Within transition-state theory on RPBE//r2SCAN+rVV10, the reaction O-ZrCl3* + NH3 → O-ZrCl2(NH2)* + HCl (co-reactant's ligand exchange; following O-H* + ZrCl4 → O-ZrCl3* + HCl; the grafted Zr is bonded to one O and one OH of the surface) on α-cristobalite SiO2(101) terminated by 4.9 non-geminal single silanol groups per nm² (1.63 nm² cell) (remark: r2SCAN+rVV10 missed its lab check on barriers; the products lie above the transition state) is found to have a lg(k/s⁻¹), adsorbed state → TS, at 400 °C of 2.2. one Rh atom on a free-standing h-BN monolayer with a four-atom vacancy (one N atom plus its three nearest neighbors removed) (where it lands, in a periodic sheet of 68 atoms) was studied in HSE06+rVV10 on r2SCAN+rVV10 geometries, where its energy of the highest occupied state referenced to the atom-side vacuum level equals -6.46 eV and its ε_LUMO relative to E_vac on the atom's side equals -4.76 eV.